DFT results

Compound & Space group & Theory & Result \\
\hline
TiTaAlC & P-6m2 & PBEsol & DOS near E$_F$ (about ±0.4 eV) 0.336 states/eV per atom; E − E(P$\bar{3}$m1 order, 0% unlike pairs) -32.68 meV per atom \\
CuAlNI & R3m & PET-OMat-S (machine-learned potential) & atomic volume 18.7 Å³ per atom \\